Calculated properties

Q: What does PBE give for a freestanding sheet of FeBi$_{2}$Se$_{4}$?
A: The calculated bandgap is 0.0 eV.

Task: estimate the SevenNet-0 (machine-learned potential) result for beta-quartz SiO$_{2}$.
Answer: relative total energy (C2/c phase taken as zero) 1.87 meV atom⁻¹

Task: estimate the HSEsol result for SnSiO4 [Cmmm].
Answer: calculated minimum direct band gap 4.007 eV

Task: estimate the r2SCAN result for BeO [Fm-3m].
Answer: calculated minimum direct band gap 9.376 eV
As measured, BeO (P63mc) has a band gap of 10.4 eV.